First-principles data

According to r2SCAN+rVV10, CaLu2ZrTe6 [C2/m] has a ΔE_f of -1.44 eV atom⁻¹.

According to r2SCAN, AlMnN2 [P3m1] has a ΔE_f of -0.94 eV atom⁻¹.

According to r2SCAN+rVV10, B7Ir4LiN7NaPbPt2Te12 [P3] has a ΔE_f of -0.77 eV atom⁻¹.

According to r2SCAN+rVV10, CsCuTeS7 [P21] has a ΔE_f of -0.26 eV atom⁻¹.

According to HSE06, GdGeLiN4Si [I-4] has a ΔE_f of -0.96 eV atom⁻¹.

According to r2SCAN+D4, AlLi6Se49Ta24 [Cm] has a ΔE_f of -0.98 eV atom⁻¹.

At the r2SCAN level, Fe2Hg3Mn2Rh5 [P4/mmm] shows a ΔE_f of -0.14 eV atom⁻¹.

According to r2SCAN, In26LiP26W [Cm] has a ΔE_f of -0.27 eV atom⁻¹.

According to r2SCAN, Ce12CsO24 [P-3m1] has a ΔE_f of -3.62 eV atom⁻¹.

At the HSE06+D3 level, F5Mo2NaO4 [Ama2] shows a ΔE_f of -2.32 eV atom⁻¹.

At the r2SCAN level, AlB2-type NbB2 [P6/mmm] (no spin) shows a ΔE_f of -0.75 eV atom⁻¹. In the lab, NbB2 (hexagonal, P6/mmm) shows a formation enthalpy of -246.9 kJ/mol.

At the PBEsol level, GaK4N4Nb [Pban] shows a ΔE_f of -0.39 eV atom⁻¹.

According to PBEsol, BaCRu2Si [Cmcm] has a ΔE_f of -0.13 eV atom⁻¹.

At the r2SCAN level, Ti12Co13ZnAl33 [P4/mmm] shows a ΔE_f of -0.49 eV atom⁻¹.

At the r2SCAN level, BeCu8Pt12 [C2/m] shows a ΔE_f of -0.18 eV atom⁻¹.

At the r2SCAN level, Al3CuNd4O12 [P-1] shows a ΔE_f of -3.21 eV atom⁻¹.

According to HSE06, AgCuZnSiS4 [I-4] has a ΔE_f of -0.64 eV atom⁻¹.

At the r2SCANh level, LiN4Si6 [Cc] shows a ΔE_f of -0.88 eV atom⁻¹.

According to r2SCAN, Ba2Ga2O12Sr2TeTi [R-3m] has a ΔE_f of -2.62 eV atom⁻¹.

At the r2SCAN+U level, palladium cobaltate [P63/mmc] shows a ΔE_f of -0.99 eV atom⁻¹.

According to r2SCAN, PaAuIn [F-43m] has a ΔE_f of -0.36 eV atom⁻¹.

At the r2SCAN level, Na2Cd15Si8O32 [P-1] shows a ΔE_f of -2.07 eV atom⁻¹.

At the r2SCAN level, C10CuHf4Ta8 [P2/m] shows a ΔE_f of -0.73 eV atom⁻¹.

At the r2SCAN+U level, AlInNi15O32Si7 [Cm] shows a ΔE_f of -2.06 eV atom⁻¹.